Simulation summary

the aqueous oxidation of the In-P bond of In(OH)2(H2O)-PH2 (a cluster model of InP) by Cl2 (3 further explicit waters, etchant at 1 mol/L, multistep oxidation) was studied in PBE0-D3(BJ)/SMD//B3LYP-D4 (remark: this method missed its lab check; no saddle was found, so a constrained structure stands in for it; includes the metal's uptake of water; the metal may hold too few waters), where its Gibbs energy of TS-1 relative to the free reactants, P-Cl forms and Cl-Cl breaks, at 25 °C equals -0.2 kJ mol⁻¹.
Within r²SCAN+rVV10, the antipolar Pbca phase of HfO2 with La and Ta substituted on 6.25% and 6.25% of the cation sites, respectively (Hf28La2Ta2O64 SQS supercell, one configuration, matched to the polar phase's (001) plane at +2% biaxial strain, own lowest-energy orientation) is found to have a volume/cation of 34.23 Å³ and a mean of the two in-plane normal stresses (positive in tension) of 7.8 GPa.
An O atom (bonded to 1 In, 1 Ga and 1 Zn; 3.81 Å from the defect) at interstitial H (charge -1; as a hydroxyl; nearest metals Zn at 2.4 Å, Zn at 2.5 Å, Zn at 2.5 Å, Ga at 2.5 Å and Zn at 2.9 Å) in amorphous In-Ga-Zn oxide (In:Ga:Zn = 1:1:2) was studied in r²SCAN (remark: such values missed their lab check; a learned potential made the glass; it may ionize in a larger cell; metals trap two of the electrons, and in HSE06 such forms are almost never as stable as charge +1), where its C_Q (e²qQ/h) of ¹⁷O equals 4.29 MHz and its asymmetry η_Q of the quadrupole coupling tensor equals 0.48.
MoOCl3* + B* → MoOCl2* + BCl* on Mo(110) (23.2 B/nm² precoverage) (supercell area of 1.12 nm²) was studied in rev-vdW-DF2, where its stretched Mo-Cl bond length in the TS geometry (bond breaking) equals 2.72 Å, its TS Cl···B distance (bond formation) equals 2.15 Å, its ν‡ (magnitude of the imaginary frequency, fixed slab) equals 126 cm⁻¹, its q_Bader(ads) at the TS equals -1.36 e and its ZPE correction to E_a,fwd equals -0.05 eV.
Within RPBE on rescaled r²SCAN geometries, a free-standing 2.86 nm thick (001) film of Ru2Al3 in I4/mmm (20 atomic layers, both faces Al-terminated and cut 1.26 Å above the next Ru layer) (remark: not checked against measurements) is found to have an energy per atom relative to the bulk crystal at 0 K of 0.072 eV per atom and an effective surface energy γ_eff at 0 K (excess energy per nominal area) of 1.18 J/m2.
The band of the symmetric Ru-O stretch of O bonded to two Ru (one mode per cell) at the reacting site after the step RuO4 → RuO3* + O* on adsorbate-free Ru(0001) (1.0 nm² surface cell) was studied in rev-vdW-DF2 (remark: not checked against measurements; the product may have lower forms), where its infrared intensity per cell for polarization perpendicular to the surface equals 4.8 km/mol.
the gas-phase abstraction Cu(P(CH3)3)(acac) + CH3 → Cu(CH3C(O)CHC(CH2)O)(P(CH3)3) + CH4 (acac: acetylacetonate) was studied in ωB97M-V//ωB97X-D3(BJ) (remark: this method missed its lab check on activation energies), where its enthalpy barrier at 298 K with respect to the free reactants on the doublet potential energy surface equals 42.1 kJ mol⁻¹.
a slab model of the orthorhombic Pca21 HfO2 (111) surface (free-standing, 10 cation layers) (4 adsorbed H2O per face in a 45 Å² cell, negative face given 1 H⁺ taken from the positive face, polar direction c) was studied in r²SCAN+rVV10 (remark: not checked against measurements), where its σ_surf along the 7.11 Å cell vector (tension-positive convention) equals 0.98 N/m, its τ_⊥ (surface stress normal to the 7.11 Å cell edge, tension positive) equals 0.89 N/m and its magnitude of the surface shear stress along the 7.11 Å cell edge equals 0.03 N/m.
An O atom (bonded to 3 Ga; 3.33 Å from the defect) at an O vacancy (charge +2; the missing O was bonded to 3 Ga; nearest metals Ga at 1.6 Å, Ga at 2.5 Å, Ga at 2.7 Å, Ga at 3.2 Å and Ga at 3.3 Å) in am-Ga2O3 was studied in r²SCAN (remark: not checked against measurements; a learned potential made the glass; without the cell's charged background, about 0.2 eV higher per unit of positive charge; with the core hole its sign may differ), where its initial-state chemical shift of the O 1s binding energy from its mean in the defect-free film equals 0.27 eV and its ΔE_B(O 1s, initial state) with respect to the same site in the defect-free cell equals 0.05 eV.
Within HSE, the complex formed by substitutional iron on the gallium site and a nitrogen self-interstitial (Fe_Ga–N_i) in gallium nitride (charge +1, spin 5/2, about C1 symmetry, nucleus: N with 1 N at 1.25 Å, 2 Ga at 2.01 to 2.09 Å and 1 Fe at 2.03 Å, part of the defect, 2.03 Å from the atom with the most spin) (remark: a state with opposed spins is lower; not HSE06's ground state) is found to have an atomic p spin population ρ_p (PAW sphere) of 0.061 electrons.
Within r²SCAN, the 12 O atoms (those within 4 Å of the defect) at an O vacancy holding one H (charge +1; as H on metal; the missing O was bonded to 1 Ga and 3 Zn; nearest metals Zn at 1.7 Å, Zn at 2.1 Å, Ga at 2.7 Å, Zn at 2.7 Å and Ga at 3.5 Å) in non-crystalline In–Ga–Zn oxide with [In]:[Ga]:[Zn] = 1:3:6 (remark: not checked against measurements; a learned potential made the glass; without the cell's charged background, about 0.2 eV higher per unit of positive charge) is found to have a mean O 1s binding energy shift in the initial-state approximation, relative to the same atoms without the defect of 0.03 eV.
Within rev-vdW-DF2 with HSE06 band edges, Br on N's site in Al7BN8 in Cm (an ordered alloy, on the 2a site with 1 B + 3 Al neighbours at a mean 1.83 Å, with the pure elements as reservoirs) (remark: a lower state may be missing; not converged with the cell's size; not checked against measurements) is found to have a formation energy with the Fermi level at midgap of 4.74 eV and a stable charge state q at midgap E_F of 2 e.